First-principles data

| Crystal | Space group | Case | Functional | Seebeck coefficient at 300 K (doping 1e+18 per cm³) [μV/K] | Seebeck coefficient at 300 K (doping 1e+19 per cm³) [μV/K] | Seebeck coefficient at 300 K (doping 1e+20 per cm³) [μV/K] | Seebeck coefficient at 300 K (doping 1e+21 per cm³) [μV/K] |
|---|---|---|---|---|---|---|---|
| orthorhombic Ba2GeS4 | Pnma | negative charge carriers (e⁻) | HSE06 with spin–orbit coupling | -476 | -282 | -121 | -27 |
| tetragonal ZnNaP | P4/nmm | negative charge carriers (e⁻) | HSE06 with spin–orbit coupling | -400 | -212 | -76 | -48 |